Crystal & Symmetry & Theory & Fermi-level DOS projected onto Sc 3d orbitals (per eV per Sc atom) & Fermi-level DOS projected onto Ga 4s orbitals (per eV per Ga atom) & Fermi-level DOS projected onto Ga 4p orbitals (per eV per Ga atom) \\
\hline
Ga3 Sc2 & Cmcm, no. 63 & r2SCAN meta-GGA & 0.77 & 0.018 & 0.19 \\